Computed values

clean W(110) compared with amorphous HfO2 with an OH density of 6.7 nm⁻², initial uptake of tetrakis(dimethylamido)hafnium after the inhibitor N,N-dimethylaniline (100 Pa; a full layer wherever it stays), 10 Pa precursor partial pressure | transition-state theory on rev-vdW-DF2//r2SCAN+rVV10 (no better than guessing on published processes) (remark: this method missed its lab check on sticking probabilities; first steps on ideal surfaces, not a film's selectivity; one patch of a glass that a learned potential made; this approach missed its lab check on selectivity; uptake on W(110) is rough) | log10 of the uptake selectivity for W(110) over HfO2 (ratio of rates) at 150 °C: -18.1 | log10 of the uptake selectivity for W(110) over HfO2 (ratio of rates) at 250 °C: -16.7 | log10 of the uptake selectivity for W(110) over HfO2 (ratio of rates) at 350 °C: -15.5